H2S adsorbate on a clean amorphous InGaZnO4 substrate, 0.86 intact molecules per nm²; ωB97M-V//r2SCAN+rVV10 (remark: not checked against measurements; one small patch, and a learned potential made the glass; at best metastable, as a reacted form is lower in r2SCAN+rVV10); adsorption energy (negative if bound) -0.79 eV
atomic F adsorbed on bare Si(111), with adatoms and rest atoms (2×2), 0.65 adsorbates per nm²; HSE06-D3//r2SCAN+rVV10 (remark: the same calculation in r2SCAN+rVV10 missed its lab check; the gap nearly closes, so it's sensitive to the cell and method); adsorption energy (negative if bound) -5.43 eV; E_ads (vs. ½ F2) -4.66 eV
RuCp2 adsorbed on fluorinated monoclinic HfO2(001), with 7.6 bridging F per nm², coverage 0.95 per nm², intact; ωB97M-V//r2SCAN+rVV10 (remark: not checked against measurements; one of several forms of this termination; the surface is metastable, as it has a lower form); adsorption energy (negative if bound) -0.81 eV
COS adsorption complex on clean W(110), 0.88 intact molecules per nm²; rev-vdW-DF2 (remark: the same calculation in r2SCAN+rVV10 missed its lab check; at best metastable, as a reacted form is lower in r2SCAN+rVV10); adsorption energy (negative if bound) -2.84 eV
C2H6 on H-terminated Si0.5Ge0.5(100)-(2×1), with one H per dimer atom, 0.82 intact molecules per nm²; r2SCAN+rVV10 (remark: not checked against measurements; one random arrangement of the alloy); adsorption energy (negative if bound) -0.20 eV
H2O on clean CoSi2(111) with a Si-Co-Si trilayer termination, 0.91 intact molecules per nm²; vdW-DF2 (remark: not checked against measurements); adsorption energy (negative if bound) -0.16 eV
EtSH adsorbed on AlN(0001), with NH2 on three in four of the top Al atoms and NH3 on the rest, 1.00 intact molecules per nm²; rev-vdW-DF2//r2SCAN+rVV10 (remark: not checked against measurements; the slab has an unscreened polarization field); adsorption energy (negative if bound) -0.35 eV
NO adsorption complex on clean Pt(111), 0.94 intact molecules per nm²; vdW-DF2 (remark: the same calculation in r2SCAN+rVV10 missed its lab check); adsorption energy (negative if bound) -1.47 eV